Calculated properties

| compound | space group | method | remark | second-order elastic constant C44 [GPa] | ν_VRH | polycrystalline longitudinal elastic wave velocity v_l [km s⁻¹] | polycrystalline shear wave velocity [km s⁻¹] | θ_D^el [K] | observed |
|---|---|---|---|---|---|---|---|---|---|
| Fe (iron) | Fm-3m, #225 | TPSS | doubtful | 272.7 | 0.249 | 7.825 | 4.524 | 694.4 | Fe (Im-3m): Poisson's ratio = 0.29 (Armco iron), longitudinal speed of sound = 5.85 km/s (polycrystal, 293 K), transverse speed of sound = 3.26 km/s, Debye temperature = 457 K (single crystal, calorimetric, heat capacity Debye fit) |